Calculated properties

SrHoFe₂O₅ (P4/nmm, #129); PBE+U; enthalpy of formation -2.59 eV/atom